Within PET-MAD-S 1.6 (machine-learned potential), GaIr₂Ca₂Si (P4mm) is found to have a min. optical phonon freq. at Γ (imag. as negative) of 124.2 cm^-1.
CrMo₃ (Immm) (-1% biaxial strain in the (001) plane) was studied in DFT (PBEsol), where its min. optical phonon freq. at Γ (imag. as negative) equals 147.9 cm^-1.
Al₂GaP₂Sb (I-4m2) was studied in DFT (PBEsol), where its min. optical phonon freq. at Γ (imag. as negative) equals 70.72 cm^-1.
chalcopyrite CdSiAs2 (I-42d) (+4.5% shear strain between [110] and [001]) was studied in MACE-MPA-0 (machine-learned potential), where its min. optical phonon freq. at Γ (imag. as negative) equals 44.72 cm^-1.
β-MnNi (+4.5% uniaxial strain along [111], other dimensions held) was studied in MEAM (force field), where its min. optical phonon freq. at Γ (imag. as negative) equals 265.3 cm^-1.
AlGeO₃ (P-31m) (at 10 GPa) was studied in DFT (PBEsol), where its min. optical phonon freq. at Γ (imag. as negative) equals 187.7 cm^-1, its average lattice thermal conductivity at 300 K equals 51.13 W/m·K, its κ_lat ⊥ c at 300 K equals 60.14 W/m·K, its phonon thermal conductivity along the c-axis at 300 K equals 33.11 W/m·K and its average lattice thermal conductivity of the isotopically pure crystal at 300 K equals 53.23 W/m·K.
SnPtNb₆ (Pm-3) was studied in DFT (PBEsol), where its min. optical phonon freq. at Γ (imag. as negative) equals 79.89 cm^-1.
Within rVV10, Hf₃S₂SeTe₃ (R3) (-3% biaxial strain in the (0001) plane) is found to have a min. optical phonon freq. at Γ (imag. as negative) of 63.62 cm^-1.
Within WC, Cu2HgSiSSe3 (Cm) is found to have a min. optical phonon freq. at Γ (imag. as negative) of 10.97 cm^-1.
InB3P2As2 (Amm2) was studied in HSE06 hybrid DFT, where its min. optical phonon freq. at Γ (imag. as negative) equals 58.53 cm^-1.
Within PET-OMat-S (machine-learned potential), FeTlB₂O₆ (R-3) (remark: not the ground state) is found to have a min. optical phonon freq. at Γ (imag. as negative) of 135.2 cm^-1.
Within SevenNet-l3i5 (machine-learned potential), Zr3Rh2PdAl3 (P-62m) is found to have a min. optical phonon freq. at Γ (imag. as negative) of 82.57 cm^-1.
Al6P5As (P3m1) (at 1.5 GPa) was studied in r2SCAN meta-GGA, where its min. optical phonon freq. at Γ (imag. as negative) equals 59.57 cm^-1, its average lattice thermal conductivity at 300 K equals 60.09 W/m·K, its κ_lat ⊥ c at 300 K equals 73.13 W/m·K and its average lattice thermal conductivity of the isotopically pure crystal at 300 K equals 60.09 W/m·K.
Within PBEsol+D3, ZnN₂F₂ (C2/m) (at 1 GPa) is found to have a min. optical phonon freq. at Γ (imag. as negative) of 83.86 cm^-1.
Within HSE12s, ordered Sr₀.₇₅Ca₀.₂₅Cl₂ (I4/mmm) is found to have a min. optical phonon freq. at Γ (imag. as negative) of 31.62 cm^-1.
Cu2InAlS4 (I-42m) was studied in DFT (PBEsol), where its min. optical phonon freq. at Γ (imag. as negative) equals 70.52 cm^-1.
In₂YKI₅Cl (P1) was studied in r2SCAN meta-GGA, where its min. optical phonon freq. at Γ (imag. as negative) equals 27.17 cm^-1.
VTaMo₂C₄ (R-3m) was studied in DFT (PBEsol), where its min. optical phonon freq. at Γ (imag. as negative) equals 73.79 cm^-1.
Within DFT (PBEsol), LaAcCs₂SeS₃ (Pm) is found to have a min. optical phonon freq. at Γ (imag. as negative) of 43.47 cm^-1, an orientationally averaged electronic relative permittivity εr,∞ of 4.928 and a zero-frequency electronic refractive index (directional average) of 2.220.
Within r2SCAN meta-GGA, B2 AlPd (Pm-3m) (+2.4% biaxial strain in the (001) plane) (remark: doubtful: the k-mesh, or the interpolation on it, may be too coarse) is found to have a min. optical phonon freq. at Γ (imag. as negative) of 223.9 cm^-1.
Within DFT (PBEsol), ordered Zr₂In₀.₅Ga₀.₅ (C2/m) is found to have a min. optical phonon freq. at Γ (imag. as negative) of 69.15 cm^-1.
Within HSE06 hybrid DFT, KHI2 (I4/mcm) (+3% biaxial strain in the (001) plane) is found to have a min. optical phonon freq. at Γ (imag. as negative) of 23.98 cm^-1.
Within r2SCAN meta-GGA, CuLiFrPo₂ (I-4m2) is found to have a min. optical phonon freq. at Γ (imag. as negative) of 44.03 cm^-1.
FeCo2Pt (P4/mmm) was studied in r2SCAN meta-GGA, where its min. optical phonon freq. at Γ (imag. as negative) equals 139.5 cm^-1.